Crystal  Case  Method  Remark  Si–C distance between the reacting atoms in the transition state [Å]  Ni–O distance between the reacting atoms in the transition state [Å]  Si–O distance between the reacting atoms in the transition state [Å]  Reacting Ni-C distance at the transition state, shortest of 5 [Å]  Longest reacting Ni–C bond distance in the transition-state structure, of 5 [Å]
OH-terminated amorphous SiO$_2$ (4.1 OH nm⁻²)  reaction O-[C3H9Si]* + NiCp2 → O-Ni(C5H5)* + [C3H9Si]C5H5 (NiCp2 = bis(cyclopentadienyl)nickel) at a full inhibitor layer of (dimethylamino)trimethylsilane (bound by SiMe3(NMe2) + H* → SiC3H9* + C2H7N; 2.8 per nm²), 1.45 nm² supercell  r2SCAN+rVV10  one patch of a glass that a learned potential made; the slab has a lower form  2.38  2.09  1.97  2.09  3.50